HSE12s gives Mo3 Pt1 [P2/m, #10] (remark: without LO-TO splitting) an ω_max(Γ) of 244 cm-1.
DFT (LDA) gives Au3In2GaO6 [C2/m] a density of electronic states g(E) within roughly 0.4 eV on either side of the Fermi level of 0.165 states/eV per atom.
DFT (r2SCAN) gives Al1 Ba1 Cd1 Pt2 [I-4m2, #119] a density of electronic states g(E) within roughly 0.2 eV on either side of the Fermi level of 0.444 states/eV per atom.
r2SCAN+D3(BJ) gives LiNbO3-type ZnGeO₃ [R3c, #161] (uniaxially strained by -1% along [11-20]) a ⟨ε∞⟩ of 4.274 and a mean long-wavelength refractive index of 2.067.
r2SCAN0 predicts that Cd2 Mg3 S1 Te4 [R3m, #160] has a calculated lowest direct band-gap energy E_dir of 2.511 eV.
DFT (r2SCAN) predicts that As1 Bi2 P1 Sc4 [P2/m, #10] (+1.8% shear deformation between [010] and [001]) has a lowest optical phonon frequency at Γ (imaginary shown as negative) of 71.06 cm-1.
DFT (PBEsol) gives In2 P2 S2 Se1 Te5 [P1, #1] (uniaxially strained by -0.5% along [010]) a V/N of 30.3 Å3/atom.
DFT (PBEsol) gives Mn3 Nb1 Ru3 Ta2 Ti3 [Cmm2, #35] a V/N of 14.0 Å3/atom.
hybrid DFT (HSE06) gives Al4 As4 In1 Sb1 [Imm2, #44] a calculated E_gap of 1.64 eV.
DFT (LDA) gives LiNbO3-type ZnSnO₃ [R3c, #161] a V/N of 10.9 Å3/atom.
DFT (PBEsol) gives F3 O3 Rb3 W1 [R3, #146] (+3% shear deformation between [1-100] and [11-20]) a calculated E_gap of 4.55 eV.
DFT (PBEsol) predicts that Be1 Cu1 Ga1 Se3 [Cm, #8] has a formation energy per atom of -0.55 eV/atom.